* orthorhombic TaPb2ScO6 [Pmm2, No. 25], +2% [001] uniaxial strain: PBE cell volume per atom 14.3 Å^3/atom
* cubic Li11Co2 [I-43m, No. 217]: PBEsol (remark: not the ground state) cell volume per atom 15.8 Å^3/atom
* HfSSe [R3m], +2% uniaxial strain along [1-100]: PBE c-axis length 18.26 angstrom, mass density 6.397 g/cm3, nearest-neighbor distance averaged over all atoms 2.601 angstrom, minimum distance from Hf to its nearest neighbors 2.551 angstrom, distance from hafnium to the furthest atom in its first coordination sphere 2.715 angstrom, mean lateral strain ε_lat -0.411 %
* orthorhombic GaB2N3 [Imm2, No. 44], +1.6% (001) biaxial strain, out-of-plane dimension fixed: PBEsol lowest ω_opt(Γ) (< 0 if imaginary) 278.6 1/cm, average high-frequency dielectric constant 5.281, n_∞ (orientational average) 2.298
* ReSTe, freestanding sheet: r²SCAN (remark: doubtful) work function Φ 3.81 eV
* trigonal NbRuN [P3m1, No. 156]: WC electronic density of states near the Fermi level (within about 0.2 eV) 0.681 states/eV per atom, average v_F 4.260 10⁵ m/s
* trigonal YSc2N3 [P-3m1, No. 164]: PBE second-order elastic constant C44 134.7 GPa, ν_VRH 0.199, v_L (polycrystal) 8.655 km/s, speed of sound (shear waves, polycrystal) 5.306 km/s, Debye temperature from elastic constants 749.7 K
* HfTi2VO8 [P2]: LDA minimum distance from V to its nearest neighbors 1.882 angstrom, distance from vanadium to the furthest atom in its first coordination sphere 1.924 angstrom
* cubic SnSi3Ge4 [P-43m, No. 215], biaxial ε_∥ = -2%, (001) plane: MACE-MPA-0 (machine-learned potential) (remark: without LO-TO splitting) top zone-centre optical mode 316 1/cm
* monoclinic SnSiSe4 [C2, No. 5], biaxial ε_∥ = -3%, (010) plane: PBE strain energy 4.448 meV atom⁻¹, mean in-plane stress (negative in compression) -0.727 GPa
* monoclinic SbB3N4 [C2/m, No. 12]: rev-vdW-DF2 mean Sb-site bond distance (CN = 3) 2.089 angstrom
* 33R-SiC, +3% [11-20] uniaxial strain: PBEsol (remark: doubtful: the result may have an error that comes from the set-up or the analysis) electron effective mass 0.45 m_0; vs experiment: unstrained SiC (alpha, wurtzite, P63mc): electron mass = 0.6 m_e (300 K)